{"formula": "NaBa2O6At", "sg": "Fm-3m", "case": "-1.2% uniaxial strain along [001]", "xc": "HSE06", "ρ [g/cc]": 6.578, "nearest-neighbor distance averaged over all atoms [Å]": 2.195, "shortest center-to-vertex distance in the O coordination polyhedron [Å]": 1.955, "maximum first-shell O–neighbour separation r_max [Å]": 1.964, "mean strain normal to the load axis [%]": 0.303}